{"compound": "monoclinic TaIrS4 (tantalum iridium sulfide)", "space_group": "#10", "method": "PBE+D3(BJ)", "mean distance from the Ir site to its 6 nearest neighbours [Å]": 2.398}